Computed values

Crystal & Space group & Method & Result \\
\hline
Mg5Pt10Si16 & F-43m & DFT-r2SCAN & interband part of Im ε(ω) at a photon energy of 0.5 eV 35; interband part of Im ε(ω) at a photon energy of 0.75 eV 10; interband part of Im ε(ω) at a photon energy of 1 eV 12; interband part of Im ε(ω) at a photon energy of 1.25 eV 13; interband part of Im ε(ω) at a photon energy of 1.5 eV 18; interband part of Im ε(ω) at a photon energy of 2 eV 17 \\
SrIr2SiAs & I4mm & DFT-r2SCAN & interband part of Im ε(ω) at a photon energy of 0.5 eV 13; interband part of Im ε(ω) at a photon energy of 0.75 eV 31; interband part of Im ε(ω) at a photon energy of 1 eV 23; interband part of Im ε(ω) at a photon energy of 1.25 eV 16; interband part of Im ε(ω) at a photon energy of 1.5 eV 15; interband part of Im ε(ω) at a photon energy of 2 eV 16 \\
Ba4Zn3Si5 & P-6m2 & DFT-r2SCAN & interband part of Im ε(ω) at a photon energy of 3 eV 8.8; interband part of Im ε(ω) at a photon energy of 5 eV 7.7 \\
SrCa2P & R-3m & r²SCAN+rVV10 & interband part of Im ε(ω) at a photon energy of 3 eV 3.6; interband part of Im ε(ω) at a photon energy of 5 eV 3.0 \\
FeIr5Al6 & Cmmm & DFT-r2SCAN & interband part of Im ε(ω) at a photon energy of 0.5 eV 21; interband part of Im ε(ω) at a photon energy of 0.75 eV 13; interband part of Im ε(ω) at a photon energy of 1 eV 10; interband part of Im ε(ω) at a photon energy of 1.25 eV 14; interband part of Im ε(ω) at a photon energy of 1.5 eV 16; interband part of Im ε(ω) at a photon energy of 2 eV 14 \\
Y2ScIn2 & Immm & DFT-r2SCAN & interband part of Im ε(ω) at a photon energy of 3 eV 8.1; interband part of Im ε(ω) at a photon energy of 5 eV 9.5 \\
Zr5AgIn4 & P4/mmm & DFT-r2SCAN & interband part of Im ε(ω) at a photon energy of 3 eV 15; interband part of Im ε(ω) at a photon energy of 5 eV 11 \\
Ba2Au2SnAs & P-6m2 & DFT-r2SCAN & interband part of Im ε(ω) at a photon energy of 3 eV 8.0; interband part of Im ε(ω) at a photon energy of 5 eV 6.4 \\
In7Ga5 & Pmm2 & DFT-r2SCAN & interband part of Im ε(ω) at a photon energy of 3 eV 4.5; interband part of Im ε(ω) at a photon energy of 5 eV 0.98 \\
Sc5Ru6Al & Immm & DFT-r2SCAN & interband part of Im ε(ω) at a photon energy of 3 eV 14; interband part of Im ε(ω) at a photon energy of 5 eV 14 \\
LaCuGeN & P4/nmm & DFT-r2SCAN & interband part of Im ε(ω) at a photon energy of 0.5 eV 6.1; interband part of Im ε(ω) at a photon energy of 0.75 eV 17; interband part of Im ε(ω) at a photon energy of 1 eV 6.5; interband part of Im ε(ω) at a photon energy of 1.25 eV 4.8; interband part of Im ε(ω) at a photon energy of 1.5 eV 8.2; interband part of Im ε(ω) at a photon energy of 2 eV 7.9 \\
TmRh4B4 & P4_2/nmc & DFT-r2SCAN & interband part of Im ε(ω) at a photon energy of 3 eV 16; interband part of Im ε(ω) at a photon energy of 5 eV 8.3 \\